Simulation summary

At the r²SCAN+rVV10 level, one Co atom on free-standing monolayer 1H-MoSe2 with two Se vacancies, one in each face and as close as they can be (remark: not checked against measurements; assumes that the spin changes freely; leaving the opening costs more) shows a through-plane migration barrier across the sheet from the landing site of 1.26 eV. At the HSE06 on r²SCAN geometries level, an In atom (neighbours O at 2.05, 2.13, 2.13, 2.15 and 2.20 Å; nearest metal Zn at 2.92 Å; 4.19 Å from the defect) at an O vacancy (charge +1; the missing O was bonded to 2 In, 1 Ga and 1 Zn; nearest metals Ga at 2.1 Å, In at 2.1 Å, Zn at 2.6 Å, In at 2.6 Å and Zn at 3.5 Å) in amorphous InGaZnO4 of low density (4.75 g/cm³) (remark: not checked against measurements; a learned potential made the glass; this method's Ga and In couplings were 30 to 70% too small in two measured radicals; the isotropic part lacks core polarization; this form is never the stable one in HSE06) shows a ¹¹⁵In hyperfine tensor average (Axx + Ayy + Azz)/3 of 78.9 MHz, a principal value of A(¹¹⁵In) with the smallest magnitude of 78.0 MHz, a second-strongest principal hyperfine coupling to the indium-115 nucleus of 78.3 MHz and a ¹¹⁵In hyperfine interaction along the principal axis of strongest coupling of 80.3 MHz.